single Ag impurity in carbon-doped silicon oxide (SiCOH) with 25% CH2 bridging, charge +1, mean over cells' lowest sites | DFT (r2SCAN) (remark: the glass is a bond-switching model) | Bader charge of Ag 0.74 e | net spin moment 0.0 μB
ZnS (F-43m), Ag on Zn's site at the intrinsic stacking fault on (111), charge -1 | DFT (r2SCAN) | Bader charge of Ag (on the site nearest the fault plane) 0.40 e | distance from Ag to its nearest atom (on the site nearest the fault plane) 2.478 Å | Bader charge of Ag (far from the fault) 0.40 e | distance from Ag to its nearest atom (far from the fault) 2.49 Å
excess Ag atom in non-crystalline GeSe, charge -1, mean over cells' lowest sites | DFT (r2SCAN) (remark: a learned potential made the glass) | Bader charge of Ag 0.23 e | net spin moment 0.0 μB